compound; symmetry; functional; on-site magnetic moment m_Cr [μB]; on-site magnetic moment m_Zr [μB]
CrZrTi2S6; R3; r2SCAN; 2.94; 0.06